We ran HSE06 hybrid DFT on neutral interstitial Tl (Tl_{i}) in GaNiTlF6 (P312) (27-atom supercell, elemental reference states) (remark: doubtful: it includes the strain energy of another functional's geometry) and found that its defect formation energy is 2.57 eV.
We ran r2SCAN meta-GGA on Au incorporated on the Ni sublattice (Au_{Ni}) in Co2NiGe2 (P-6m2) (1 of 6 replaced) (remark: not the ground state) and found that its density of states within about 0.4 eV of the Fermi level is 0.537 states/eV per atom, its spin polarisation near the Fermi level is -37.29 %, its net spin moment of the cell is 16.8 μB and its largest spin moment on one atom is 1.792 μB.
When the (100) surface plane of Ni3Ta2 (P4/nmm) (d_slab = 4.7 Å) is calculated with HSEsol, the computed band gap is 0.00 eV.
We ran HSE12 on the (10-10) surface plane of CmCl3 (P63/m) (d_slab = 12.7 Å) and found that its largest spin moment on one atom is 6.793 μB.
When Sr5N2S2 (C2/m) is calculated with PET-OMAD-S (machine-learned potential) (remark: without LO-TO splitting), the top optical phonon is 380 cm-1.
We ran PET-MAD-S 1.6 (machine-learned potential) on the (110) surface of cubic Cs2NaAlF6 (Fm-3m) (9.1 Å film) and found that its surface energy is 0.45 J/m2.
When neutral antisite vanadium on the Sr sublattice in VAgSrO4 (P21/m) (28-atom host supercell) is calculated with GGA-PBEsol (remark: doubtful: the moment doesn't fit the electron count, so bands are partly filled on this k-mesh), the computed widest gap near the Fermi level is 1.520 eV and the computed gap between filled and empty levels is 0.000 eV.
We ran HSE12 on GaIn5P4Sb2 (C222) and found that its computed widest gap near the Fermi level is 1.210 eV and its computed gap between filled and empty levels is 1.210 eV.
When AlMg3Sr4 (P4/mmm) is calculated with SevenNet-0 (machine-learned potential), the lowest optical phonon at the zone centre (negative if imaginary) is 43.99 cm⁻¹.
When Cu incorporated on the Pt sublattice (Cu_{Pt}) in InPdPtY (F-43m) (1 of 8 replaced) is calculated with HSE06 hybrid DFT, the density of states within about 0.4 eV of the Fermi level is 0.394 states/eV per atom.
When a neutral P vacancy defect (Vac_{P}) (4-fold site) in CaP4 (P21/c) (30-atom host supercell) is calculated with DFT-LDA, the net spin moment of the cell is 0.954 μB and the largest spin moment on one atom is 0.418 μB.
We ran HSE06 hybrid DFT on the (100) surface plane of In5Ir2Ba (Immm) (d_slab = 8.7 Å) and found that its computed band gap is 0.00 eV.